## Co3Ni3Ru2 intermetallic [Pmmm, orthorhombic]
r2SCAN results
remark: doubtful: it includes the strain energy of another functional's geometry
enthalpy of formation: 0.13 eV/atom

## Y2Pt4ZnAl3 intermetallic [P-4m2, tetragonal]
r2SCAN results
atomic volume: 18.1 Å^3/atom

## vanadium molybdenum fluoride (VMoF6) [R-3, rhombohedral]
WC results
magnetic moment per atom: 0.62 Bohr magnetons per atom

## zinc manganese titanium oxide (ZnMn2TiO6) [R3, rhombohedral], -1.5% biaxial strain parallel to (0001)
HSE06 results
atomic volume: 10.1 Å^3/atom

## lanthanum cobalt phosphide (LaCo2P) [Cmmm, orthorhombic], spin polarization neglected
r2SCAN results
density of electronic states g(E) within roughly 0.4 eV on either side of the Fermi level: 0.717 states/eV per atom

## Ag1 Ba1 O4 Sb1 [P-42c, tetragonal]
PBEsol results
enthalpy of formation: -1.41 eV/atom

## cobalt carbide (Co2C) [Pbcn, orthorhombic]
PBEsol results
K_0: 300 GPa

## RbReO3Cl [P21/m]
HSE06 results
remark: doubtful: it includes the strain energy of another functional's geometry
enthalpy of formation: -1.47 eV/atom

## strontium zirconium gold antimonide (Sr2ZrAu3Sb4) [P-4m2, tetragonal]
LDA results
enthalpy of formation: -0.57 eV/atom

## Br2 Ga1 I1 [C2/m, monoclinic], at a pressure of 4 GPa
rev-vdW-DF2 results
hole effective mass (harmonic mean over directions): 1.125 mₑ

## monoclinic Y2O3 [C2/m, monoclinic], +1.5% biaxial strain parallel to (010)
evGW0@PBEsol results
calculated direct band gap: 5.988 eV
experiment: unstrained Y2O3 (Ia-3): band gap 5.6 eV (approximate)

## Cd4SnSe5 [I-4], on the lattice of Cd4ZnSe5
LDA results
electron effective mass: 0.68 mₑ